r²SCAN gives a (001)-oriented surface of Mn$_{5}$SiB$_{2}$ (#140) (outermost layer Si, subsurface 2 Mn) a vacuum work function of 4.63 eV.